First-principles data

| formula | space group | system | theory | vacuum work function [eV] |
|---|---|---|---|---|
| calcium tantalum oxide CaTa2O4 | Pmm2 | (0 1 0) face | r2SCAN | 2.5 |
| In4Sb3Se(1 0 2) surface | I-42m | - | r²SCAN+rVV10 | 4.0 |
| ScRu2Sb | Fm-3m | (210) surface | r²SCAN+rVV10 | 3.8 |
| CsZr10O4N8 | P2/m | (001) surface | r2SCAN | 1.8 |
| intermetallic YRh2(11-20) surface | P63/mmc | - | r2SCAN | 4.0 |
| intermetallic TaNbWOs(1 1 0) surface | F-43m | - | r2SCAN | 4.7 |
| intermetallic LiTa3Os4(1 0 5) surface | I4/mmm | - | r2SCAN | 4.0 |
| intermetallic Y3Pd2(10-11) surface | R-3 | - | r2SCAN | 3.2 |
| strontium germanide Sr5Ge2 | C2/c | (5 1 0) face | r2SCAN | 2.9 |
| tungsten nickel boride WNiB2 | Cmcm | (1 1 1) face | r2SCAN | 4.9 |
| Fe4GeSiTi2(1 1 2) surface | P4/mmm | NSP calculation | PBEsol | 4.5 |
| titanium tantalum nitride Ti2TaN3 | P63/mmc | (10-12) face | r2SCAN | 3.6 |